compound; symmetry; case; method; result
potassium chromium manganese phosphide (K3CrMn2P3); Cmme; -; DFT-r2SCAN; "shear modulus G 22 GPa; tensile modulus 54 GPa"
Nb6C; P21/m; no spin; DFT-r2SCAN; computed band gap E_g 0.00 eV